First-principles data

Within r²SCAN, NbMoN (P4/nmm) (+1% biaxial strain in the (001) plane) is found to have a DOS near E_F (about ±0.2 eV) of 0.314 states/eV per atom, a strain energy of 4.998 meV/atom and an average in-plane stress (tensile positive) of 6.444 GPa. HfCuNiAl (F-43m) (with the lattice vectors of HfPdNiAl) was studied in r²SCAN, where its DOS near E_F (about ±0.2 eV) equals 0.438 states/eV per atom, its mean Fermi speed equals 4.266 10⁵ m/s, its largest atomic spin magnetic moment equals 0.000 Bohr magnetons, its orientationally averaged unscreened plasma frequency equals 3.839 eV and its directionally averaged resistivity–mean free path product equals 15.72 10⁻¹⁶ Ω m². Within HSE06, TaMo5 (Cmmm) is found to have a DOS near E_F (about ±0.2 eV) of 0.398 states/eV per atom. Within GGA-PBEsol, ordered Ta2Al0.5Ga0.5 (I422) is found to have a DOS near E_F (about ±0.2 eV) of 0.543 states/eV per atom, a polycrystalline shear modulus in the Voigt-Reuss-Hill approximation of 120.1 GPa, a Hill-averaged Young's modulus of 299.5 GPa, a C11 of 316.0 GPa, a C12 of 155.2 GPa and a C13 of 118.9 GPa. TiNi2Pb (Fm-3m) (with the lattice vectors of TiNi2Sn) was studied in OFR2, where its DOS near E_F (about ±0.2 eV) equals 0.598 states/eV per atom, its mean Fermi speed equals 3.440 10⁵ m/s and its largest atomic spin magnetic moment equals 0.000 Bohr magnetons. PtAg5 (P4/mmm) was studied in SCAN, where its DOS near E_F (about ±0.2 eV) equals 0.313 states/eV per atom. LaRuRh (Imma) was studied in HSE06, where its DOS near E_F (about ±0.2 eV) equals 0.492 states/eV per atom. Within r²SCAN, TaRu3 (I4/mmm) is found to have a DOS near E_F (about ±0.2 eV) of 0.970 states/eV per atom, a mean Fermi speed of 4.720 10⁵ m/s, an orientationally averaged unscreened plasma frequency of 6.927 eV, an ab-plane unscreened plasma frequency of 6.896 eV, an intraband plasma frequency ω_p (E ∥ c) of 6.989 eV and a directionally averaged resistivity–mean free path product of 5.880 10⁻¹⁶ Ω m².